| Compound | Symmetry | Case | Method | Remark | Result |
|---|---|---|---|---|---|
| TaWS₃Se | P3m1 | - | GGA-PBE | - | density of electronic states g(E) within roughly 0.4 eV on either side of the Fermi level 0.356 states/eV per atom |
| Hf₂ZrCN₂ | P3m1 | V(Zr)× center, supercell size: 24 atoms | GGA-PBEsol | - | density of electronic states g(E) within roughly 0.4 eV on either side of the Fermi level 0.159 states/eV per atom |
| Fe₄Ni | Fmmm | - | GGA-PBEsol | - | density of electronic states g(E) within roughly 0.4 eV on either side of the Fermi level 1.046 states/eV per atom; electron spin polarization in an energy window around EF -0.74 %; largest local spin magnetic moment μ_spin 2.323 Bohr magnetons |
| Re₂C | P6₃/mmc | Fe(Re) center, site fraction 1/16 | RPBE | - | density of electronic states g(E) within roughly 0.4 eV on either side of the Fermi level 0.299 states/eV per atom |
| Si₅C₂Ge₃ | R3m | - | GGA-PBEsol | - | density of electronic states g(E) within roughly 0.4 eV on either side of the Fermi level 0.151 states/eV per atom |
| NbSeTe | P-3m1 | Sb(Se) center, site fraction 1/8 | optB88-vdW | - | density of electronic states g(E) within roughly 0.4 eV on either side of the Fermi level 0.694 states/eV per atom |
| Co₃NiH₄ | Pm-3m | - | r²SCAN | - | density of electronic states g(E) within roughly 0.4 eV on either side of the Fermi level 0.533 states/eV per atom; electron spin polarization in an energy window around EF -62.84 %; largest local spin magnetic moment μ_spin 1.438 Bohr magnetons |
| TaNbW2Se8 | Pmm2 | - | GFN1-xTB (tight binding) | - | density of electronic states g(E) within roughly 0.4 eV on either side of the Fermi level 0.467 states/eV per atom |
| NaAu₂ | Fd-3m | Pt(Au) center, 25% Pt doping | GGA-PBE | - | density of electronic states g(E) within roughly 0.4 eV on either side of the Fermi level 0.289 states/eV per atom |
| GeCu₂O₄ | Fddd | In(Ge) center, site fraction 1/4 | GGA-PBEsol | - | density of electronic states g(E) within roughly 0.4 eV on either side of the Fermi level 0.504 states/eV per atom |
| B2 ScRu | Pm-3m | Zr(Sc) center, 25% Zr doping | GGA-PBE | - | density of electronic states g(E) within roughly 0.4 eV on either side of the Fermi level 0.666 states/eV per atom |
| TiTaC₂ | R-3m | Cl(C) center, site fraction 1/14 | r²SCAN | - | density of electronic states g(E) within roughly 0.4 eV on either side of the Fermi level 0.274 states/eV per atom |
| ThTc2Si2 | I4/mmm | Ga substituting for Si, under +1.6% of biaxial strain in the (001) plane (on the ordered crystal's own axes), 1 in 10 | GGA-PBEsol | - | density of electronic states g(E) within roughly 0.4 eV on either side of the Fermi level 0.884 states/eV per atom |
| CoNi₃Si₂ | Pmc2₁ | - | rSCAN | - | density of electronic states g(E) within roughly 0.4 eV on either side of the Fermi level 0.488 states/eV per atom |
| NbW₂CN₂ | Cm | Ta(Nb) center, 16.7% Ta doping | GGA-PBEsol | doubtful | density of electronic states g(E) within roughly 0.4 eV on either side of the Fermi level 0.285 states/eV per atom |
| Hf₂Au₃In₃ | P-4m2 | - | r²SCAN | - | density of electronic states g(E) within roughly 0.4 eV on either side of the Fermi level 0.533 states/eV per atom |
| Hf3ZrN4 | Pm-3m | Ta substituting for Zr, 1 in 4 | GGA-PBE | doubtful | density of electronic states g(E) within roughly 0.4 eV on either side of the Fermi level 0.307 states/eV per atom |
| HfTiN2 | P2/m | neutral Ti vacancy (site 2 of 2), 24-atom cell | GGA-PBE | - | density of electronic states g(E) within roughly 0.4 eV on either side of the Fermi level 0.321 states/eV per atom |
| Mg2Ir5NiB2 | P4/mbm | - | GGA-PBE | - | density of electronic states g(E) within roughly 0.4 eV on either side of the Fermi level 0.607 states/eV per atom |
| L12 ScIn₃ | - | Oᵢ× center, supercell size: 32 atoms | GGA-PBEsol | - | density of electronic states g(E) within roughly 0.4 eV on either side of the Fermi level 0.445 states/eV per atom |
| Ru₃Ir₅ | Amm2 | Ru(Ir)× center (site 3 of 3), supercell size: 32 atoms | r²SCAN | - | density of electronic states g(E) within roughly 0.4 eV on either side of the Fermi level 0.977 states/eV per atom |
| rock-salt hafnium carbide | Fm-3m | - | rev-vdW-DF2 | - | density of electronic states g(E) within roughly 0.4 eV on either side of the Fermi level 0.139 states/eV per atom |
| Ti3Ta3Al2C4 | P3m1 | - | rVV10 | - | density of electronic states g(E) within roughly 0.4 eV on either side of the Fermi level 0.317 states/eV per atom |
| MgAl | Pmma | - | DFT-LDA | - | density of electronic states g(E) within roughly 0.4 eV on either side of the Fermi level 0.391 states/eV per atom; ΔH_mix from the P63/mmc end members Mg and Al -10.33 meV atom⁻¹ |
| WMo₂C₃ | P-6m2 | Hf(W) center, site fraction 1/4 | r²SCAN | - | density of electronic states g(E) within roughly 0.4 eV on either side of the Fermi level 0.277 states/eV per atom |
| PdPtCd₄Zn₂ | Pmm2 | - | GGA-PBEsol | - | density of electronic states g(E) within roughly 0.4 eV on either side of the Fermi level 0.353 states/eV per atom |
| Re7B3 | P63mc | neutral B vacancy, 40-atom cell | r²SCAN | - | density of electronic states g(E) within roughly 0.4 eV on either side of the Fermi level 0.510 states/eV per atom |
| HfNb₃S₈ | P-3m1 | - | PBE+D3(BJ) | - | density of electronic states g(E) within roughly 0.4 eV on either side of the Fermi level 0.458 states/eV per atom |
| CeLaFe₂Si₂ | P4mm | Ba(La) center, site fraction 1/4 | LAK | - | density of electronic states g(E) within roughly 0.4 eV on either side of the Fermi level 1.047 states/eV per atom |
| orthorhombic platinum silicide | Pnma | - | r2SCAN+rVV10 | - | density of electronic states g(E) within roughly 0.4 eV on either side of the Fermi level 0.238 states/eV per atom |
| HfZrTi₄N₆ | C2/m | V(N)× center (next to 1 Hf, 3 Ti and 2 Zr), supercell size: 24 atoms | GGA-PBEsol | - | density of electronic states g(E) within roughly 0.4 eV on either side of the Fermi level 0.385 states/eV per atom |
| zirconium trichloride (ZrCl₃) | P6₃/mcm | Ti(Zr) center, 25% Ti doping | GGA-PBE | doubtful | density of electronic states g(E) within roughly 0.4 eV on either side of the Fermi level 0.293 states/eV per atom; electron spin polarization in an energy window around EF 47.92 %; net spin magnetic moment per cell 0.660 Bohr magnetons; largest local spin magnetic moment μ_spin 0.528 Bohr magnetons |